[r²SCAN] monoclinic Mg4Se3Te (Cm), under uniaxial strain of +1% in the [010] direction, other dimensions fixed: average nearest-neighbor distance = 2.610 angstrom, shortest center-to-vertex distance in the Mg coordination polyhedron = 2.574 angstrom, distance from magnesium to the furthest atom in its first coordination sphere = 2.769 angstrom
[r2SCAN+D3(BJ)] trigonal VMo2S5Se (P3m1), cell parameters taken from WMo2S5Se: average nearest-neighbor distance = 2.400 angstrom, V-site bond length averaged over the 6 nearest neighbours = 2.359 angstrom
[r²SCAN] tetragonal SrAl2 (I41/amd), cell parameters taken from SrZn2: average nearest-neighbor distance = 2.816 angstrom, Al-site bond length averaged over the 3 nearest neighbours = 2.552 angstrom
[r²SCAN] tetragonal Tl2CdZnF6 (P4/mmm), +2.4% (001) biaxial strain, out-of-plane dimension fixed: average nearest-neighbor distance = 2.274 angstrom, shortest center-to-vertex distance in the F coordination polyhedron = 1.936 angstrom, distance from fluorine to the furthest atom in its first coordination sphere = 2.201 angstrom
[r²SCAN] h-TiAl2, +4.5% [100]/[001] shear strain: average nearest-neighbor distance = 2.719 angstrom, shortest center-to-vertex distance in the Ti coordination polyhedron = 2.721 angstrom, distance from titanium to the furthest atom in its first coordination sphere = 2.989 angstrom
[r²SCAN] MnP-type platinum monogermanide, +3% (001) biaxial strain, out-of-plane dimension fixed: average nearest-neighbor distance = 2.494 angstrom, shortest center-to-vertex distance in the Pt coordination polyhedron = 2.494 angstrom, distance from platinum to the furthest atom in its first coordination sphere = 3.061 angstrom
[HSE] tetragonal magnesium germanium phosphide (MgGeP2) (I-42d), +2% (100) biaxial strain, out-of-plane dimension fixed: average nearest-neighbor distance = 2.412 angstrom, shortest center-to-vertex distance in the P coordination polyhedron = 2.355 angstrom, distance from phosphorus to the furthest atom in its first coordination sphere = 2.579 angstrom
[r²SCAN] hexagonal Ti4AlC2Se (P-6m2), cell parameters taken from Ti4GaC2Se: average nearest-neighbor distance = 2.283 angstrom, Al-site bond length averaged over the 12 nearest neighbours = 3.015 angstrom
[GGA-PBEsol] Ti2Ga3N5 (Imm2), on the lattice of Sc2Ga3N5: average nearest-neighbor distance = 1.994 angstrom, Ti-site bond length averaged over the 4 nearest neighbours = 2.021 angstrom
[r²SCAN] rhombohedral Ge3SiO8 (R-3), cell parameters taken from Sn3SiO8: average nearest-neighbor distance = 1.946 angstrom, Ge-site bond length averaged over the 6 nearest neighbours = 2.053 angstrom
[r²SCAN] rhombohedral PbHg4SeTe4 (R3m), cell parameters taken from CdHg4SeTe4: average nearest-neighbor distance = 2.788 angstrom, Pb-site bond length averaged over the 4 nearest neighbours = 3.027 angstrom
[r²SCAN] cubic NaAg3SiSe4 (P-43m), cell parameters taken from NaAg3TiSe4: average nearest-neighbor distance = 2.500 angstrom, Si-site bond length averaged over the 4 nearest neighbours = 2.324 angstrom
[r²SCAN] RbBaHgSb (F-43m), on the lattice of KBaHgSb: average nearest-neighbor distance = 3.602 angstrom, Rb-site bond length averaged over the 8 nearest neighbours = 3.602 angstrom
[rVV10] monoclinic ZrGe2S2Se4 (C2), cell parameters taken from ZrHf2S2Se4: average nearest-neighbor distance = 2.566 angstrom, Ge-site bond length averaged over the 6 nearest neighbours = 2.606 angstrom
[r²SCAN] orthorhombic BaCaCuAg (Amm2), cell parameters taken from BaCaAuAg: average nearest-neighbor distance = 2.968 angstrom, Cu-site bond length averaged over the 9 nearest neighbours = 3.196 angstrom
[r²SCAN] CoPt3 (Pm-3m), +1.2% shear strain between [110] and [001]: average nearest-neighbor distance = 2.725 angstrom, shortest center-to-vertex distance in the Pt coordination polyhedron = 2.725 angstrom, distance from platinum to the furthest atom in its first coordination sphere = 2.748 angstrom